Calculated properties

* tetragonal Ni₃Y₂La₂O₁₀ [I4/mmm]: DFT-r2SCAN maximum local spin moment 1.350 Bohr magnetons
* Lu3Mn3Ga2Si [P-6], -2% biaxial strain in the (0001) plane: DFT-PBEsol strain along the (0001) plane normal 2.251 %
* orthorhombic SnSi₅C₄Ge₂ [Pmm2]: AM05 mean density of states in a window of roughly ±0.4 eV centred on EF 0.156 states/eV per atom
* monoclinic W₂SeTe₃ [Pm], -1.5% uniaxial strain along [010]: r2SCAN+D3(BJ) lattice constant a 6.210 Å, lattice parameter b 3.385 Å, cell length c 14.18 Å, calculated density 9.265 g/cm3, average distance from each atom to its closest neighbor 2.674 Å, min. Se–1NN distance 2.518 Å